crystal & space group & case & functional & remark & a_iso(¹⁴N) [MHz] & axial part b of the ¹⁴N hyperfine interaction (A∥ = a_iso + 2b) [MHz] & C_Q(¹⁴N) [MHz] & spin density integrated over the atom's Voronoi cell [electrons] \\
\hline
wurtzite aluminum nitride & P63mc & Sc–vacancy defect pair (Sc_Al–v_N), charge +2, spin 1/2, about Cs symmetry, nucleus: N with 4 Al at 1.84 to 1.93 Å, 3.55 Å from the atom with the most spin, mean of 2 alike & PBEsol on HSE06 geometries & - & 5.14 & 1.03 & 0.59 & 0.022 \\
h-boron nitride & P63/mmc & Al–Be defect pair (Al_B–Be_B), at the measured lattice, charge +1, spin 1, about C1 symmetry, nucleus: N with 1 B at 1.42 Å, 1 Be at 1.58 Å and 1 Al at 1.79 Å, with the most spin & PBEsol on HSE06 geometries & - & 5.88 & 13.5 & 3.76 & 0.549 \\
wurtzite gallium nitride & P63mc & Fe–Li defect pair (Fe_Ga–Li_Ga), charge 0, spin 5/2, about C1 symmetry, nucleus: N with 1 Fe at 1.85 Å, 2 Ga at 1.95 to 1.96 Å and 1 Li at 2.15 Å, 1.85 Å from the atom with the most spin & DD-PBE0 on HSE06 geometries & the ground state is unsure; may be spin-contaminated & 2.71 & -4.16 & 3.07 & -0.184 \\
disilicon dinitride oxide (Si2N2O) & Cmc21 & Al–O defect pair (Al_Si–O_N), charge -1, spin 1/2, about C1 symmetry, nucleus: N with 3 Si at 1.72 to 1.75 Å, 1.75 Å from the atom with the most spin & DD-PBE0 on HSE06 geometries & this charge is never the stable one & 27.1 & 2.88 & -2.23 & 0.062 \\